We ran r2SCAN+rVV10 on initially bare amorphous HfO2, after replacing 10.0 O per nm² by 2 F each (1.20 nm² cell) (remark: a rebuilt layer, which a real surface needn't reach; from a provisional projection; one patch of a glass that a learned potential made; the slab may be too thin) and found that its mean F-Hf ICOHP (added F bonded to 2 Hf) is -4.08 eV and its mean F-Hf bond order ICOBI (added F bonded to 2 Hf) is 0.42.